Within HSE06, Ca_i diffusion in monoclinic HfZrO4 [Pc] (an ordered alloy, path: the lowest for long-range travel along one line, charge +2) (remark: depends on the cell's size; a rival form or path lies close; not checked against measurements) is found to have a migration volume (positive if pressure raises the barrier) of 2.9 Å³, a slope of the migration barrier with tensile biaxial strain in the (001) plane of -68 meV/% and a slope of the migration barrier with tensile strain under uniaxial stress along [100] of -85 meV/%.
Vacancy-mediated Zr diffusion on the Ag sublattice in Ag (path: the lowest for long-range travel) was studied in RPBE (remark: a rival form or path lies close; the same calculation in PBEsol missed its lab check), where its migration volume (positive if pressure raises the barrier) equals -0.2 Å³, its slope of the migration barrier with tensile biaxial strain in the (111) plane (minimum over orientations) equals -18 meV/%, its slope of the migration barrier with tensile biaxial strain in the (111) plane (maximum over orientations) equals 19 meV/%, its slope of the migration barrier with tensile strain under uniaxial stress along [100] (minimum over orientations) equals -50 meV/% and its slope of the migration barrier with tensile strain under uniaxial stress along [100] (maximum over orientations) equals 25 meV/%.